DFT results

compound, symmetry, theory, bulk modulus B_0 [GPa]
BaCa2P2, No. 164, r2SCAN+rVV10, 44